Calculated properties

r2SCAN meta-GGA run on MgHgSi2As4 (space group I-4) finished: upper limit of the phonon spectrum = 411 cm^-1, zone-center wavenumber ν_LO of the highest longitudinal mode = 403 cm^-1, mean vibrational frequency = 207 cm^-1, T_D derived from the average phonon frequency = 398 K, widest phononic band gap = 54 cm^-1, ZPE = 38.5 meV/atom
r2SCAN meta-GGA run on Sn₂GeF₆ (space group #2) finished: upper limit of the phonon spectrum = 555 cm^-1, zone-center wavenumber ν_LO of the highest longitudinal mode = 555 cm^-1, mean vibrational frequency = 202 cm^-1, T_D derived from the average phonon frequency = 388 K, widest phononic band gap = 41 cm^-1, ZPE = 37.6 meV/atom
r2SCAN+rVV10 run on ZrS3 (space group P21/m) finished: upper limit of the phonon spectrum = 544 cm^-1, mean vibrational frequency = 240 cm^-1, T_D derived from the average phonon frequency = 461 K, widest phononic band gap = 166 cm^-1, ZPE = 44.7 meV/atom, specific isochoric heat capacity c_v at T = 298 K = 0.469 J/(g K)
r2SCAN+rVV10 run on La₂PdS₃ (space group #15) finished: upper limit of the phonon spectrum = 346 cm^-1, zone-center wavenumber ν_LO of the highest longitudinal mode = 346 cm^-1, mean vibrational frequency = 167 cm^-1, T_D derived from the average phonon frequency = 321 K, widest phononic band gap = 14 cm^-1, ZPE = 31.1 meV/atom